crystal & symmetry & theory & volume [Å³ per atom] \\
\hline
titanium hafnium tungsten carbide TiHfWC3 & Imm2, #44 & r2SCAN+SOC & 11 \\
La2AgPt5Al4 intermetallic & Cmmm, #65 & HSE06 & 18 \\